Compound & Case & Functional & Remark & Al 2p3/2 CLS relative to the substrate component [eV] \\
\hline
hydroxyl-covered (0001) face of alpha-Al$_{2}$O$_{3}$ bearing 15.3 bridged OH groups per square nanometre & Al atom (in C2H6AlO3; bonded to O and C, and to 3 O of the surface) of the adsorbed product of the step O-AlMe2* + O3 → O-AlMe(OOOMe)* (earlier: AlMe3 monomer binds at O-H and loses Me as CH4), at a coverage of 0.73/nm² & HSE06 ΔSCF on r2SCAN+rVV10 geometries & its lab check passed, but had no case like this; the product may have lower forms & -0.04 \\
pristine NiAl (110) facet & surface Al atom (bonded to 6 Ni and 4 Al, and to O of the adsorbate; level with the adsorbate-free surface's top heavy atom; one of 2 alike) beside reacted N2O (split into N2 (on Ni) and O (on Al and Ni)), at a coverage of 1.08/nm² & RPBE ΔSCF on r2SCAN+rVV10 geometries & its lab check passed, but had no case like this; other products may be lower & 0.34 \\